When zinc incorporated on the aluminum sublattice (Zn$_\text{Al}$) (3-fold site) in Ba$_{2}$Sr$_{3}$Al$_{5}$Sn (space group P-6m2) (1 in 20) is calculated with BEEF-vdW (remark: doubtful), the near-Fermi-level density of states (DOS, window half-width ≈ 0.4 eV) is 0.412 states/eV per atom.
When Sr$_{2}$Au$_{4}$InSi$_{3}$ (space group P-4m2) is calculated with optPBE-vdW, the near-Fermi-level density of states (DOS, window half-width ≈ 0.4 eV) is 0.397 states/eV per atom.
When InSb-IV (space group Cmcm) is calculated with rev-vdW-DF2, the near-Fermi-level density of states (DOS, window half-width ≈ 0.4 eV) is 0.360 states/eV per atom.
When silicon incorporated on the nickel sublattice (Si$_\text{Ni}$) in NiO (space group R-3m) (1 in 14) is calculated with PBEsol, the a is 2.921 Å, the c-axis lattice parameter is 7.162 Å, the average distance from the dopant site to its 6 nearest neighbors is 1.806 Å and the volumetric strain based on volume per atom is 0.945 %.
When a Cu$_{2}$SnS$_{3}$(010) slab (space group Imm2) (22.8 Å film) is calculated with r2SCAN, the mean nearest-neighbour distance is 2.296 Å, the slab thickness between the outermost nuclei is 21.40 Å and the minimum interatomic distance is 2.226 Å.
When cobalt incorporated on the ruthenium sublattice (Co$_\text{Ru}$) in TiRu$_{2}$Ni$_{2}$Al$_{3}$ (space group Amm2) (25% Co) is calculated with HSE06 (remark: doubtful: the k-mesh, or the interpolation on it, may be too coarse), the near-Fermi-level density of states (DOS, window half-width ≈ 0.4 eV) is 0.306 states/eV per atom.
We ran LDA on a CoPt$_{2}$Ge$_{4}$(110) slab (space group C2/m) (9.5 Å film) and found that its near-Fermi-level density of states (DOS, window half-width ≈ 0.2 eV) is 0.421 states/eV per atom.
When a MnPd$_{4}$(001) slab (space group I4/m) (7.8 Å film) is calculated with HSE06 (remark: not the ground state), the calculated energy band gap is 0.0 eV.
We ran PBEsol on In substituting for Sn in Ni6SnSe2 (space group Cm) (1 in 4) and found that its energy of substitution is 0.4 eV.
When Ca$_{2}$Al$_{3}$Si$_{4}$ (space group P2$_{1}$) is calculated with LDA, the near-Fermi-level density of states (DOS, window half-width ≈ 0.4 eV) is 0.367 states/eV per atom.
We ran MACE-MPA-0 (machine-learned potential) on MgNi$_{6}$As$_{2}$P$_{2}$ (space group Amm2) and found that its cell volume per atom is 13 A^3/atom.
When S substituting for N in Y4CNSe2 (space group P2/m) (1 in 4) is calculated with r2SCAN, the a is 6.510 Å, the lattice constant b is 3.758 Å, the c-axis lattice parameter is 6.880 Å, the average distance from the dopant site to its 6 nearest neighbors is 2.715 Å and the volumetric strain based on volume per atom is 2.438 %.
When F substituting for O (site 1 of 3) in MgO (space group Ibam) (1 in 24) is calculated with HSE06, the calculated widest DOS gap near the Fermi level E$_{F}$ is 4.367 eV and the calculated energy gap between occupied and unoccupied states is 0.000 eV. Measurements on undoped MgO (Fm-3m) find a band gap of 7.8 eV (direct).
When Cs$_{2}$SnPbSe$_{6}$ (space group P1) is calculated with PBEsol (remark: doubtful: the cell and its end members may not have kept one structure), the ΔE$_{mix}$ vs. P-1 CsSnSe$_{3}$ and P-1 CsPbSe$_{3}$ is 20.87 meV/atom.
When La$_{3}$NiAlS$_{7}$ (space group P6$_{3}$) is calculated with r2SCAN (remark: not the ground state), the a is 10.10 Å and the c-axis lattice parameter is 6.188 Å.
When a neutral Te-on-Si antisite in Cu2ZnSiSe2Te2 (space group Fmm2) (32-atom cell) is calculated with HSE06, the calculated widest DOS gap near the Fermi level E$_{F}$ is 0.865 eV and the calculated energy gap between occupied and unoccupied states is 0.865 eV.